Calculated properties

| compound | space group | system | theory | remark | result |
|---|---|---|---|---|---|
| V_Si near the interface of SiO2 on the 4H polytype of SiC, (1-100) face | - | at a depth of 3.7 Å in the 4H-SiC from interface 1, site bound to 4 C | HISS | one site in one model; the defect moves or rebonds away from this site; the same calculation in HSE06 missed its lab check | effective correlation energy U (charge +1) 0.92 eV; effective correlation energy U (charge 0) -0.23 eV; effective correlation energy U (charge -1) 0.69 eV |
| HfO2 | Pca21, #29 | oxygen vacancy defect next to titanium at the hafnium position, -2 charge state, total spin 1, O site with 4 bonds to Hf averaging 2.18 Å, approximate point group C1 | DD-PBE0 on HSE06 geometries | the electron may be partly the host's own | net spin on all the Hf atoms 0.13 electrons; net spin on all the O atoms 0.25 electrons; net spin on all the Ti atoms 1.62 electrons |
| aqueous [TiF3(OH)2]²⁻ ion | - | trigonal-bipyramidal, spin multiplicity 2 | ωB97M-V/SMD//B3LYP-D4 with 12 explicit outer waters | - | total intrinsic atomic orbital charge on the outer waters -0.56 e |
| HfB2 | P6/mmm, #191 | aluminum diffusing by the vacancy mechanism, substitutional on the Hf site, paired with V_Hf | PBEsol on r2SCAN geometries | not checked against measurements; an upper bound; a lower path may be missing; activation energies built on it missed their lab check | migration barrier (within the (001) plane) 5.57 eV; upper bound on the migration barrier (in all three dimensions) 9.08 eV; top of the highest hop in which the guest moves (above the lowest guest-vacancy pair) 1.23 eV |
| gaseous Al(CH3)Cl2 | - | 10 Pa mixed with 100 Pa of N2 | unimolecular rate theory on ωB97M(2)//PBE0-D3(BJ) | the same calculation in ωB97M-V missed its lab check on main-group rates | log10 of an upper bound on the total one-step unimolecular decomposition rate in s⁻¹ (100 °C) -31.9; log10 of an upper bound on the total one-step unimolecular decomposition rate in s⁻¹ (200 °C) -21.5 |
| amorphous In-Zn-O with In:Zn = 2:1 | - | O atom (bonded to 2 In and 1 Zn; 2.77 Å from the defect) at two interstitial H from a split H2 (charge 0; as one H on metal and a hydroxyl; the metals nearest to either H are Zn at 1.6 Å, Zn at 1.7 Å, In at 2.6 Å, Zn at 2.6 Å and In at 2.6 Å) | LAK on r2SCAN geometries | such values missed their lab check; a learned potential made the glass | quadrupole coupling C_Q of ¹⁷O 3.90 MHz |
| reaction NH* → H* + N* on Al/Cu-terminated θ-CuAl2(101) | - | - | harmonic transition-state theory on rev-vdW-DF2 | this method missed its lab check on barriers; the surface itself rearranges | log10 of the backward rate constant in s⁻¹ (300 °C, per site at unit coverages) 2.2 |
| a shorted capacitor of polar (Pca21) HfO2 (001) between Si-ended WSi2(001) electrodes | - | 8 cation planes thick, tetragonal WSi2 strained to fit the film, abrupt single-domain model, polarization counted from cubic fluorite, polarized from bottom to top, with one O moved from the film's outermost layer into the electrode at the top interface, one per 52 Å², neutral cell | r2SCAN+rVV10 | this method missed its lab check | energy to move that O into the electrode 4.76 eV |